DFT results

Q: What does PBEsol give for rhombohedral BaZrO₃(11-20) (space group R-3c) (5.9 Å film)?
A: The ionization potential (IP) is 4.8 eV.

Task: estimate the r²SCAN+D3(BJ) result for tetragonal ordered Ba₂As₀.₅P₀.₅(1 0 1) (space group P4/mmm) (8.8 Å film).
Answer: ionization potential (IP) 1.9 eV

Q: What does r2SCAN give for antifluorite Li₂O(3 1 1) (9.7 Å film)?
A: The ionization potential (IP) is 4.3 eV.

Task: estimate the LDA result for orthorhombic Ag₃AsS₄(1 0 0) (space group Pmn2₁) (11.6 Å film).
Answer: ionization potential (IP) 5.9 eV

Task: estimate the r2SCAN result for the (001) surface of GaP (space group P42/mnm) (5.8 Å film).
Answer: ionization potential (IP) 5.5 eV
In experiments on GaP (F-43m), the ionisation energy is 6.05 eV.

Q: What does PBEsol give for monoclinic YAgS₂(1 0 0) (space group C2) (13.3 Å film)?
A: The ionization potential (IP) is 6.0 eV.

Q: What does HSE06 give for a free-standing 2D crystal of rhombohedral Sn₂HfSiO₆ (space group R3) (3 layers) (remark: doubtful)?
A: The ionization potential (IP) is 5.0 eV.

Task: estimate the LDA result for monoclinic CsKO(0 0 1) (space group C2/m) (20.3 Å film).
Answer: ionization potential (IP) 2.0 eV

Q: What does HSE06 give for tetragonal ordered CdSn₀.₅Ge₀.₅As₂(1 0 0) (space group I-42m) (5.9 Å film)?
A: The ionization potential (IP) is 5.4 eV.

Task: estimate the HSE06 result for rhombohedral LaTlSeTe(11-20) (space group R3m) (11.2 Å film).
Answer: ionization potential (IP) 4.5 eV

Q: What does r2SCAN give for rhombohedral CsLuTe₂(11-20) (space group R-3m) (4.4 Å film)?
A: The ionization potential (IP) is 4.9 eV.

Q: What does vdW-DF2 give for orthorhombic CdHg₂SSe₂(1 0 0) (space group Cmc2₁) (12.8 Å film)?
A: The ionization potential (IP) is 5.9 eV.

Q: What does PBEsol give for trigonal BaAl₂Ti₂O₈(10-11) (space group P-3) (4.1 Å film)?
A: The ionization potential (IP) is 6.5 eV.

Q: What does PBEsol give for a (010) film of Bi5Sb7 (about 13 Å thick ({11-20} on the underlying hexagonal axes), with P for the outermost Sb)?
A: The ionization potential (IP) is 4.6 eV.

Task: estimate the HSE06@PBE result for a free-standing 2D crystal of BiSbTe₂Se.
Answer: ionization potential (IP) 5.6 eV

Q: What does HSE06 give for orthorhombic BiAsS₃(0 0 1) (space group Pnma) (13.0 Å film)?
A: The ionization potential (IP) is 5.9 eV.